Computed values

With r²SCAN+rVV10, we obtain for Bi3SBr7 (space group P3m1) a me* (DOS) of 0.82 m₀, a 300 K effective density of conduction-band states NC of 1.9e+19 per cm³, an energy distance from the lowest conduction band to the next of 0.49 eV, an effective hole mass of 3.1 m₀, a m*_DOS,h of 11 m₀ and a Nv at 300 K of 8.6e+20 per cm³. With r²SCAN+U, we obtain for Cr4OF11 (space group P-1) a me* (DOS) of 9.0 m₀, a 300 K effective density of conduction-band states NC of 6.8e+20 per cm³, a gap to the next-higher conduction band in the same spin channel of 0.00 eV, an absolute energy difference between the majority- and minority-spin conduction band edges of 2.27 eV, a m*_DOS,h of 15 m₀ and a Nv at 300 K of 1.5e+21 per cm³. With r²SCAN+rVV10, we obtain for CsRbSnCl4 (space group I4mm) a me* (DOS) of 0.94 m₀, a 300 K effective density of conduction-band states NC of 2.3e+19 per cm³, an energy distance from the lowest conduction band to the next of 0.00 eV, an effective hole mass of 0.24 m₀, a m*_DOS,h of 0.84 m₀ and a Nv at 300 K of 1.9e+19 per cm³. Calculations on Ca2Si5N8 (space group P21) with DFT (r2SCAN) yield a me* (DOS) of 0.85 m₀, a 300 K effective density of conduction-band states NC of 2e+19 per cm³, an energy distance from the lowest conduction band to the next of 0.22 eV, an effective hole mass of 2.8 m₀, a m*_DOS,h of 5.0 m₀ and a Nv at 300 K of 2.8e+20 per cm³.